First-principles data

Q: What does r2SCAN+U give for Sr7Cu8GeO16 (I4mm, No. 107)?
A: The ρ is 5.64 g/cm³.

Q: What does DFT (r2SCAN) give for SrGa2As2 (P63/mmc)?
A: The ρ is 5.13 g/cm³, the decomposition energy (negative if stable) is 13 meV atom⁻¹ and the E_coh per atom is 3.42 eV/atom.
In the lab, SrGa2As2 (monoclinic, P2/m) shows a density of 5.175 g/cm³ (200 K, X-ray density).

Task: estimate the DFT (r2SCAN) result for LaBi3Te6 (C2/m).
Answer: ρ 6.70 g/cm³, decomposition energy (negative if stable) 39 meV atom⁻¹ and E_coh per atom 3.08 eV/atom

Task: estimate the DFT (r2SCAN) result for Ag2In2SiS6 (Cc, No. 9).
Answer: net spin moment 0.00 μB per atom